crystal  system  functional  remark  result
amorphous HfO2 with 6.7 OH per nm²  reaction C3H9OSi* + H* → C3H10OSi at a full inhibitor layer of (dimethylamino)trimethylsilane (bound by SiMe3(NMe2) + H* → SiC3H9* + C2H7N; 2.5 per nm²), 1.19 nm² cell  transition-state theory on HSE06-D3(BJ)//r2SCAN+rVV10  r2SCAN+rVV10 missed its lab check on layers' densities and losses; one patch of a glass that a learned potential made  Arrhenius activation energy E_a,f of the forward step, T = 250 °C 0.70 eV; log10 of the forward rate coefficient in s⁻¹ at 250 °C 5.7; E_a for desorption of the gaseous product (Arrhenius, 250 °C) 1.45 eV; log10 k_des (k_des in s⁻¹) for the gaseous product at 250 °C 4.5
amorphous Al2O3 with 7.2 OH/nm²  reaction C11H19O2* + H* → Hthd at a full inhibitor layer of 2,2,6,6-tetramethyl-3,5-heptanedione (enol) (bound by Hthd + OH* → C11H19O2* + H2O; 1.8 per nm²), lateral cell area: 1.11 nm²  transition-state theory on optB88-vdW//r2SCAN+rVV10  r2SCAN+rVV10 missed its lab check on layers' densities and losses; crowded by its periodic images; one patch of a glass that a learned potential made; the slab has a lower form  Arrhenius activation energy E_a,f of the forward step, T = 250 °C 1.36 eV; log10 of the forward rate coefficient in s⁻¹ at 250 °C -0.1; log10 k_r (reverse reaction, k_r in s⁻¹) at 250 °C 12.3
amorphous SiO2 with 4.1 OH per nm²  reaction CH3O3S* + H* → MeSO3H at a full inhibitor layer of methanesulfonic acid (bound by MeSO3H + OH* → CH3SO3* + H2O; 3.4 per nm²), 1.45 nm² cell  transition-state theory on optB88-vdW//r2SCAN+rVV10  r2SCAN+rVV10 missed its lab check on layers' densities and losses; one patch of a glass that a learned potential made; the products lie above the transition state; the slab has a lower form  Arrhenius activation energy E_a,f of the forward step, T = 250 °C 0.92 eV; log10 of the forward rate coefficient in s⁻¹ at 250 °C 3.3